- Ca₂Cu (No. 139): DFT-PBEsol lowest zone-center optical phonon frequency (negative if imaginary) 106.4 cm-1, phonon-limited basal-plane resistivity at 300 K 14.35 μΩ-cm, c-axis resistivity due to electron-phonon scattering at 300 K 13.04 μΩ-cm, λep 0.263, electron MFP at 300 K 10.21 nm
- L12 HfPt₃ (No. 221), (001) biaxial strain, ε = -1.5%: DFT (LDA) lowest zone-center optical phonon frequency (negative if imaginary) 116.8 cm-1
- Nb₂Ta₄Mo₃ (No. 164): PET-OMAD-S (machine-learned potential) lowest zone-center optical phonon frequency (negative if imaginary) 79.94 cm-1
- NaAgZnS₂ (No. 156): PET-OMat-S (machine-learned potential) lowest zone-center optical phonon frequency (negative if imaginary) 39.05 cm-1